Computed values

Crystal  Symmetry  Case  experimental value  Theory  Remark  Result
fergusonite yttrium niobate  -  -  optical gap 4.4 eV (luminescence excitation spectrum)  r2SCAN+D3(BJ)-ATM  -  computed band-gap energy 4.14 eV
ordered Sn0.25Si0.25Ge0.5  R3m, No. 160  (11-20) surface plane, 4.1 Å layer with hydrogen surface passivation  -  WC  doubtful: it includes the strain energy of another functional's geometry  surface energy γ relative to the bulk crystal and gas-phase H2 0.172 J m⁻²
AgIr3  Pm-3m  -  -  DFT-PBE  -  E_f 0.47 eV atom⁻¹
2H-LiNbS2  P63/mmc, No. 194  (10-10) surface plane, t_film = 11.5 Å  -  DFT-PBE  -  electron affinity χ 4.47 eV